Simulation summary

[r²SCAN] MgO (space group Fm-3m), Zn on Mg's site, charge 0 (remark: such values missed their lab check, which had only other elements; the frozen core may make Mg's shifts 10 to 20% too large): initial-state Mg 2p core-level shift (CLS) in binding energy vs. pristine bulk, mean over 9 atoms 3.0 Å from the defect centre = 0.02 eV